DFT results

| compound | space group | system | functional | remark | result |
|---|---|---|---|---|---|
| hexagonal boron nitride | - | V(N)-C(B) associate, at the measured lattice, charge -1, spin 1/2, about C1 symmetry, nucleus: B with 3 N at 1.46 to 1.56 Å, 3.03 Å from the atom with the most spin | r²SCAN on HSE06 geometries | this charge is never the stable one | boron-11 quadrupole coupling constant (QCC) 3.19 MHz; site spin magnetisation (Voronoi-cell integration) 0.020 electrons |
| 4H-silicon carbide | - | F(i)-B(C) associate, 4H polytype, charge -1, spin 1/2, on the quasi-cubic site of C, about Cs symmetry, nucleus: B with 4 Si at 1.91 to 2.03 Å and 1 F at 2.14 Å, part of the defect and with the most spin | HSE06 | this charge is never the stable one | boron-11 quadrupole coupling constant (QCC) 2.09 MHz; EFG asymmetry (Vxx − Vyy)/Vzz 0.31; site spin magnetisation (Voronoi-cell integration) 0.413 electrons; s-orbital spin population in the atom's PAW sphere 0.016 electrons; l = 1 component of the spin population in the atom's PAW sphere 0.245 electrons |
| α-quartz SiO2 | P3221 | B on Si's site next to interstitial Na, charge +1, spin 1/2, about C1 symmetry, nucleus: B with 3 O at 1.35 to 1.39 Å, part of the defect, 2.57 Å from the atom with the most spin | r²SCAN on HSE06 geometries | not fully relaxed | boron-11 quadrupole coupling constant (QCC) 3.39 MHz; site spin magnetisation (Voronoi-cell integration) -0.002 electrons |
| cubic diamond (carbon) | - | B(C)-Al(C) associate, charge +1, spin 1/2, about Cs symmetry, nucleus: B with 3 C at 1.53 Å and 1 Al at 1.92 Å, part of the defect, 3.13 Å from the atom with the most spin | HSE06 | probably depends on the cell's size | boron-11 quadrupole coupling constant (QCC) 4.42 MHz; EFG asymmetry (Vxx − Vyy)/Vzz 0.04; site spin magnetisation (Voronoi-cell integration) 0.004 electrons; s-orbital spin population in the atom's PAW sphere -0.001 electrons; l = 1 component of the spin population in the atom's PAW sphere 0.005 electrons |
| magnesia | Fm-3m, cubic | F(O)-B(Mg) associate, charge +1, spin 1/2, about Cs symmetry, nucleus: B with 3 O at 1.51 to 1.53 Å and 3 Mg at 2.53 to 2.54 Å, part of the defect and with the most spin | r²SCAN on HSE06 geometries | - | boron-11 quadrupole coupling constant (QCC) -1.38 MHz; site spin magnetisation (Voronoi-cell integration) 0.644 electrons |